Computed values

As measured, NaYF4 (β, fluorite structure, Fm-3m) has a density of 3.87 g/cm³ (298 K).
Q: What does r²SCAN give for NaYF4 (space group P3)?
A: The mass per unit volume is 4.33 g/cc, the formation energy with respect to competing phases is -36 meV per atom and the cohesive energy (E<sub>coh</sub>) is 5.46 eV atom⁻¹.

Q: What does r²SCAN give for LaMg<sub>8</sub>Zn (space group #12) (NM calculation)?
A: The mass per unit volume is 2.86 g/cc, the cohesive energy (E<sub>coh</sub>) is 1.92 eV atom⁻¹ and the total DOS at the Fermi energy is 0.471 per eV per atom.

Task: estimate the r²SCAN result for Cs<sub>2</sub>CuBeF<sub>6</sub> (space group #11).
Answer: mass per unit volume 4.29 g/cc, formation energy with respect to competing phases 15 meV per atom and cohesive energy (E<sub>coh</sub>) 4.29 eV atom⁻¹

Q: What does r2SCAN+U give for Cs2CoO3 (space group I212121)?
A: The mass per unit volume is 3.95 g/cc.

In experiments on CrBr2 (C2/m), the density is 4.36 g/cm³ (monoclinic) and the cohesive energy is 3.18 eV per atom (heats of formation).
Q: What does r²SCAN give for CrBr2 (space group C2/m)?
A: The mass per unit volume is 4.13 g/cc, the formation energy with respect to competing phases is -45 meV per atom and the cohesive energy (E<sub>coh</sub>) is 3.06 eV atom⁻¹.

Task: estimate the r²SCAN result for La<sub>3</sub>AgNiO<sub>6</sub> (space group #167).
Answer: mass per unit volume 7.41 g/cc, formation energy with respect to competing phases 87 meV per atom and cohesive energy (E<sub>coh</sub>) 6.02 eV atom⁻¹

Q: What does r2SCAN+rVV10 give for CsBiTiS4 (space group P21)?
A: The mass per unit volume is 4.22 g/cc, the formation energy with respect to competing phases is 40 meV per atom and the cohesive energy (E<sub>coh</sub>) is 4.10 eV atom⁻¹.

Task: estimate the r²SCAN result for KW(PO4)2 (space group C2/m).
Answer: mass per unit volume 3.94 g/cc, formation energy with respect to competing phases 33 meV per atom and cohesive energy (E<sub>coh</sub>) 5.53 eV atom⁻¹